First-principles data

Task: estimate the SevenNet-l3i5 (machine-learned potential) result for Cu₂AlInO₄ (No. 166).
Answer: VRH shear modulus G 46.82 GPa, Hill-averaged Young's modulus 126.9 GPa, elastic stiffness c11 184.4 GPa, elastic stiffness c12 93.30 GPa, elastic stiffness c13 104.1 GPa and elastic stiffness c33 442.2 GPa

Q: What does r²SCAN+D3(BJ) give for BaAg₂Ga (No. 166) (remark: doubtful: it includes the strain energy of another functional's geometry)?
A: The heat of formation is -0.2 eV per atom.

Q: What does DFT-r2SCAN give for FeMnO₃ (No. 11) (under an applied pressure of 8 GPa)?
A: The V/N is 10 Å³ per atom.

Task: estimate the MS1 result for CdBi₂S₄ (No. 166) (remark: doubtful: it includes the strain energy of another functional's geometry).
Answer: heat of formation -0.3 eV per atom